DFT results

| crystal | space group | method | average energy of a set of vacancies [eV] |
|---|---|---|---|
| Ni13Si3 | No. 229 | r²SCAN | 1.22 |
| MoAlSi | No. 153 | r²SCAN | 2.67 |
| Zr12Ni13Si11 | No. 6 | r²SCAN | 2.05 |
| NbMnCo3Si | No. 160 | r²SCAN | 2.01 |
| V4ZnSi7 | No. 15 | r²SCAN | 2.00 |
| ScZr4ZnSb2 | No. 140 | r2SCAN+rVV10 | 2.20 |
| Y5Sn4 | No. 62 | r²SCAN | 1.72 |
| Zr2MnAl3 | No. 166 | r²SCAN | 2.11 |
| Ba8NiPt7Si8 | No. 146 | r²SCAN | 2.10 |
| C54 titanium digermanide | - | r²SCAN | 1.66 |
| Sr3CuZn2Si3 | Cmcm | LDA | 1.99 |
| Zr4Mn3Fe3Ni2 | R-3m | r²SCAN | 2.26 |
| KLi9Ba17Sc9Ge12Si6 | No. 25 | r2SCAN+rVV10 | 1.73 |
| Y3Hf2Ge3 | P63/mcm | r²SCAN | 2.29 |
| YThGe2 | No. 63 | r²SCAN | 2.43 |
| ThNi5 | P6/mmm | r²SCAN | 1.38 |
| Y2SnSb | No. 63 | r²SCAN | 1.85 |
| TaNi | No. 129 | r²SCAN | 2.36 |
| Sc2Rh3Al9 | No. 15 | r²SCAN | 2.18 |
| BaZnSi | P-6m2 | PBEsol | 1.69 |
| Cs2Ba4CuZn4Ge4Si25 | No. 82 | r²SCAN | 2.04 |
| ordered Hf0.5Zr0.5Ni | No. 51 | r²SCAN | 2.22 |
| TiTaMo4 | No. 123 | r²SCAN | 3.78 |
| Nb3GaSi5 | No. 152 | r²SCAN | 2.88 |
| Sc3Mo2Si3 | P63/mcm | r²SCAN | 2.66 |
| Li3Zr16Zn29 | R32 | r²SCAN | 1.72 |
| RuSi2 | No. 12 | r²SCAN | 1.64 |
| Nb4Fe5Ni2Si | No. 12 | r²SCAN | 2.12 |
| V2TcFe | No. 225 | r²SCAN | 2.48 |
| ZrRhSi | No. 62 | r²SCAN | 2.46 |
| Nb2Ni3Si | P63/mmc | r²SCAN | 2.26 |
| Ho2ScRu2Si3 | No. 38 | r²SCAN | 2.39 |